First-principles data

Ru grain boundary on (31-40) with interstitial hole 1 occupied by S by PET-MAD (a learned potential) => segregation energy normalised per defect -1.45 eV, grain boundary energy per unit area 0.996 J/m2, excess free volume 0.486 Å
Σ13(134) boundary of Cu with S occupying interstitial position 1 by r²SCAN (relaxing) => segregation energy normalised per defect -0.782 eV, grain boundary energy per unit area 0.562 J/m2, excess free volume 0.695 Å, RA product 0.5875 fΩ m²
Σ9(221) grain boundary in Cu with O at interstitial site 1 by PET-MAD (a learned potential) => segregation energy normalised per defect -0.845 eV, excess free volume 0.431 Å
Ru grain boundary on (20-21) with interstitial hole 3 occupied by O by PET-MAD (a learned potential) => segregation energy normalised per defect -1.27 eV, grain boundary energy per unit area -0.0248 J/m2, excess free volume 0.337 Å
Σ5(310) grain boundary in molybdenum with carbon atoms occupying interstices 1 and 2 in a 2-fold supercell by r²SCAN (relaxing) => segregation energy normalised per defect -1.98 eV, excess free volume 0.580 Å
C-doped Ru (10-14) GB (interstitial positions 1 and 2 plus the small-volume substitutional position) by PET-MAD (a learned potential) => segregation energy normalised per defect -0.716 eV, grain boundary energy per unit area 0.307 J/m2, excess free volume 0.620 Å
Ru (21-30) GB with V_Ru (tight site) by PET-MAD (a learned potential, grain ang: 18, relaxed ang: 14) => segregation energy normalised per defect -1.90 eV, grain boundary energy per unit area 1.68 J/m2, excess free volume 0.297 Å
Σ13(510) grain boundary in W, second form, with B in hole 1 and B in hole 2 and B in hole 3 by PET-MAD (a learned potential) => segregation energy normalised per defect -2.98 eV, grain boundary energy per unit area -0.155 J/m2, excess free volume 0.481 Å
a Σ5(210) grain boundary in Cu with C in hole 1 and C in hole 2 by DFT-r2SCAN => segregation energy normalised per defect -1.34 eV, grain boundary energy per unit area -1.99 J/m2, excess free volume 1.19 Å
Σ9(221) GB in molybdenum containing a monovacancy at the small-volume site by PET-MAD (a learned potential) => segregation energy normalised per defect -2.66 eV, grain boundary energy per unit area 2.01 J/m2, excess free volume 0.196 Å